{"compound": "Ba3BiO", "space_group": "Pm-3m", "system": "(211) surface", "method": "DFT-r2SCAN", "surface energy γ [J m-2]": 0.3}